Calculated properties

With LAK, we obtain for tetragonal YGe2TaO8 (I-4m2, No. 119) (uniaxially strained by +4.5% along [001]) an elastic strain energy of 24.62 meV atom⁻¹ and a uniaxial stress (tension positive) of 14.50 GPa.
Calculations on rhombohedral SiCl3 (R-3, No. 148) ((0001)-plane biaxial strain: -2.4%) with rev-vdW-DF2 yield an elastic strain energy of 3.404 meV atom⁻¹ and a mean in-plane normal stress in the tension-positive convention of -0.695 GPa.
With MACE-MPA-0 (machine-learned potential), we obtain for orthorhombic MoCr2Ge (Ama2, No. 40) ((010)-plane biaxial strain: -3%) an elastic strain energy of 29.20 meV atom⁻¹ and a mean in-plane normal stress in the tension-positive convention of -12.44 GPa.
With rev-vdW-DF2, we obtain for trigonal InSiTe3 (P-31m, No. 162) ((0001)-plane biaxial strain: +0.5%) an elastic strain energy of 0.396 meV atom⁻¹ and a mean in-plane normal stress in the tension-positive convention of 0.430 GPa.
Calculations on monoclinic Ge6S3Se2Te (Cm, No. 8) ((001)-plane biaxial strain: -1.2%) with DFT-PBEsol yield an elastic strain energy of 2.562 meV atom⁻¹ and a mean in-plane normal stress in the tension-positive convention of -1.467 GPa.
With PET-OMAD-S (machine-learned potential), we obtain for orthorhombic Ba3Mg6Pt3Ag2Au (Fmm2, No. 42) ((010)-plane biaxial strain: -3%) an elastic strain energy of 11.49 meV atom⁻¹ and a mean in-plane normal stress in the tension-positive convention of -2.565 GPa.
With DFT (r2SCAN), we obtain for orthorhombic Al3N2As (Cmc21, No. 36) ((001)-plane biaxial strain: +0.75%) an elastic strain energy of 1.465 meV atom⁻¹ and a mean in-plane normal stress in the tension-positive convention of 2.399 GPa.
Calculations on La9Co2NiBi3 (P-3m1) (-2.4% uniaxial strain along [1-100]) with DFT-PBEsol yield an elastic strain energy of 3.115 meV atom⁻¹ and a uniaxial stress (tension positive) of -1.376 GPa.
With MACE-MPA-0 (machine-learned potential), we obtain for orthorhombic Zr8Co3Cu (C222, No. 21) ((010)-plane biaxial strain: +0.5%) an elastic strain energy of 0.355 meV atom⁻¹ and a mean in-plane normal stress in the tension-positive convention of 0.608 GPa.
With SOGGA, we obtain for FeIr6Cu (P4/mmm) (-2.4% uniaxial strain along [110]) (remark: doubtful) an elastic strain energy of 7.061 meV atom⁻¹ and a uniaxial stress (tension positive) of -12.63 GPa.
Calculations on triclinic In4ZrTe4 (P-1, No. 2) (ε = +2% along [001], all other strain components zero) with N12 yield an elastic strain energy of 1.488 meV atom⁻¹ and a uniaxial stress (tension positive) of 0.859 GPa.
With DFT (LDA), we obtain for cubic NbCoNiAl (F-43m, No. 216) ((001)-plane biaxial strain: -1.5%) (remark: doubtful) an elastic strain energy of 2.389 meV atom⁻¹ and a mean in-plane normal stress in the tension-positive convention of -1.799 GPa.